First-principles data

Within HISS+SOC, monoclinic C₂H₄N₂Se₂ [P2₁/c, #14] is found to have a me* of 1.03 m_e. tetragonal TaNiGe [P4/nmm, #129] was studied in DFT-PBEsol, where its V/N equals 14.0 A^3/atom.